Calculated properties

formula	space group	functional	remark	excess enthalpy over a mechanical mixture of Pm-3m BeRh and Pm-3m AlRh [meV/atom]
Be<sub>2</sub>AlRh<sub>3</sub>	P-3m1	LAK	doubtful: it includes the strain energy of another functional's geometry	-14.43
BeAl<sub>2</sub>Rh<sub>3</sub>	P-3m1	LAK	doubtful: it includes the strain energy of another functional's geometry	-30.97